According to MACE-MPA-0 (machine-learned potential), Sn4S5TeSe2 (Cm) has a G_Hill of 21.10 GPa, a polycrystalline Young's modulus (Hill) of 52.41 GPa, a max. Γ phonon freq. (computed cell) of 289.4 cm⁻¹, a Sn4S5Se3–Sn4S5Te3 mixing energy (R3m endmembers as reference) of 2.624 meV per atom, a Poisson's ratio (Hill) of 0.242 and a longitudinal sound speed in the polycrystalline material of 3.577 km s⁻¹.

According to PBE, CoAuC2Se2 (Pc, monoclinic) (remark: doubtful) has a G_Hill of 66.04 GPa, a polycrystalline Young's modulus (Hill) of 165.3 GPa, a Poisson's ratio (Hill) of 0.252, a longitudinal sound speed in the polycrystalline material of 4.755 km s⁻¹, a S-wave velocity of the polycrystalline material of 2.739 km s⁻¹ and an elastic Debye temperature θ_D of 377.8 K.

According to PET-MAD-S 1.6+D3(BJ) (machine-learned potential), Al3In5Ga2As10 (Pm, monoclinic) has a G_Hill of 31.82 GPa, a polycrystalline Young's modulus (Hill) of 81.71 GPa, a max. Γ phonon freq. (computed cell) of 367.4 cm⁻¹ and an In4GaAs5–Al4GaAs5 mixing energy (R3m endmembers as reference) of 5.964 meV per atom.

According to MACE-MPA-0 (machine-learned potential), YScNb2O8 (P2, monoclinic) has a G_Hill of 33.06 GPa, a polycrystalline Young's modulus (Hill) of 90.96 GPa, a max. Γ phonon freq. (computed cell) of 770.7 cm⁻¹, a Poisson's ratio (Hill) of 0.376, a longitudinal sound speed in the polycrystalline material of 5.823 km s⁻¹ and a S-wave velocity of the polycrystalline material of 2.598 km s⁻¹.